{"formula": "ScGeSi", "sg": "F222", "xc": "PET-OMAD-S (machine-learned potential)", "cell volume per atom [Å^3/atom]": 18.0}
{"formula": "HfZrS2TeSe", "sg": "C2", "xc": "PBEsol", "cell volume per atom [Å^3/atom]": 31.7}